DFT-PBEsol predicts that Sn2S3Se in Imm2 (+1.5% biaxial strain in the (001) plane, other dimensions held) has a strain-induced change in total energy of 2.512 meV atom⁻¹ and a ⟨σ∥⟩ (tension positive) of 1.302 GPa. RPBE gives CsCl-type MnHg in Pm-3m a magnetization M of 0.00 μ_B/atom. DFT-PBEsol predicts that Li2LuInO4 in I-4m2, No. 119 (at the lattice parameters of Li2ScInO4) has an average nearest-neighbor distance ⟨dNN⟩ of 2.125 Å and a mean distance d_avg of the 6 nearest atoms from the Lu site of 2.164 Å. PW91 predicts that Ta2TiVC4 in C2/m, No. 12 (uniaxial [010] strain of +1.2%) has a density of states N(E) averaged over approximately EF ± 0.2 eV of 0.420 states/eV per atom.